First-principles data

Within hybrid DFT (HSE06), the (100) facet of monoclinic tin(II) iodide (No. 12) (terminated by a half-occupied layer of Sn over I, from the bulk band edges) is found to have an electron affinity (EA) of 3.38 eV.
A Se interstitial (Seᵢ) in monoclinic bismuth(III) selenide (No. 12) was studied in r²SCAN+rVV10 with HSE06 band edges (remark: further charges may be stable), where its zero-phonon line for electron capture in charge state -1 equals 0.69 eV, its Franck-Condon shift dFC for capture of an electron by a center of charge -1 equals 0.52 eV, its ⟨ħω⟩ (e⁻ capture, initial q = -1) equals 14 meV, its Huang–Rhys factor (lower bound) for electron capture in the -1 charge state equals 38.0 and its classical NMP barrier (e⁻ capture, initial charge state -1) equals 0.01 eV.
Within r²SCAN+rVV10 with HSE06 band edges, a substitutional C impurity at the Bi site (C_Bi) in rhombohedral LaMg₃Bi₃ (No. 148) is found to have a (0/−1) level relative to the valence band maximum of 0.01 eV and a (0/−1) level's depth below the conduction band minimum of 1.03 eV.
Within DFT (r2SCAN), the dilute limit of Si doping in orthorhombic CaAuIn₂ (No. 63) (remark: it replaces In) is found to have an enthalpy of solution at saturation of 0.74 eV and a volume change ΔV of -9.3 Å³ per solute atom.
The (100) facet of wurtzite-derived Zn₂PN₃ (terminated by Zn over N) was studied in DFT (r2SCAN), where its change in distance of the outermost Zn atoms from the slab midplane on relaxation equals -0.22 angstrom.
A small electron polaron in rhombohedral CaSn(BO₃)₂ (No. 148) was studied in DFT (r2SCAN), where its self-trapping energy equals 0.70 eV, its level position below the CBM equals 2.44 eV, its lattice distortion energy equals 1.74 eV and its hopping barrier equals 0.42 eV.
The (010) facet of triclinic ScTi₉N₉ (No. 2) (terminated by a half-occupied layer of Ti over TiN) was studied in DFT (r2SCAN), where its work function equals 3.69 eV.
A substitutional Si impurity at the Ga site (Si_Ga) in monoclinic Ga₇BN₈ (No. 8) (2a site (0.52, 0, 0.0), most favorable growth conditions for the defect) was studied in r²SCAN with HSE06 band edges, where its formation energy at the VBM for charge state +1 equals -2.42 eV and its formation energy at the VBM for charge state 0 equals 0.94 eV.
Within DFT (r2SCAN), the (10-11) surface of InAlO3 (P63/mmc) (ending in half a plane of In over 2 O) is found to have a change in distance of the outermost In atoms from the slab midplane on relaxation of -0.38 angstrom.
Within DFT (r2SCAN), the (001) facet of orthorhombic Ca₂Ni₃ (No. 64) (terminated by Ni over Ca and, on the other side, terminated by Ca over 2 Ni) is found to have an average surface energy of 1.37 J m-2 and an average tensile surface stress (τ11 + τ22)/2 of 1.8 N/m.
A Zn monovacancy (V_Zn) in 10H-zinc sulphide (2b position, fractional coordinates 1/3, 2/3, 0.1) was studied in r²SCAN with HSE06 band edges, where its no. of unpaired electrons for defect charge +2 equals 0.00, its no. of unpaired electrons for defect charge -1 equals 1 and its no. of unpaired electrons for defect charge -2 equals 0.00.
Within r²SCAN+rVV10, the (001) facet of monoclinic BiIn₂GaS₆ (No. 11) (terminated by S over S and Bi) is found to have an unoccupied surface-state depth (Ec − Ess) of 0.34 eV and an average surface stress (fxx + fyy)/2 (positive in tension) of 0.9 N/m.
Within DFT (r2SCAN), the (112̄0) facet of rhombohedral Sc₃Rh₄Zn (No. 166) (terminated by Sc₃Rh₄Zn over Sc₃Rh₄Zn) is found to have a work function of 4.10 eV.
An O–Ge defect pair (Oᵢ–Ge_Al) in alpha-aluminum oxide (No. 167) was studied in hybrid DFT (HSE06), where its μ_spin(q = +2) equals 1 μ_B, its μ_spin(q = +1) equals 0 μ_B, its μ_spin(q = -1) equals 0 μ_B and its μ_spin(q = -3) equals 0 μ_B.
The (111) facet of fluorite-type holmium dihydride (terminated by H over Ho) was studied in DFT (r2SCAN), where its change in distance of the outermost H atoms from the slab midplane on relaxation equals 0.10 angstrom.
Within r²SCAN+rVV10, the (110) surface of Nb4SiTe4 (Pbam) (ending in Te over Te, Te, Te, Te and 2 Nb) is found to have a γ_surf of 0.16 J m-2.